Simulation summary

Calculations on Zn incorporated on the Si sublattice (ZnSi) in 3C-SiC (3C polytype, charge +1, spin 3/2, about Td symmetry, nucleus: C with 4 Si at 1.88 to 1.89 Å, 6.02 Å from the atom with the most spin, mean of 12 alike) with DD-PBE0 on HSE06 geometries yield an isotropic ¹³C hyperfine coupling a of 0.36 MHz, an axial ¹³C hyperfine coupling b (A∥ = a + 2b) of 0.47 MHz and a net spin on the atom (in its Voronoi cell) of 0.012 electrons.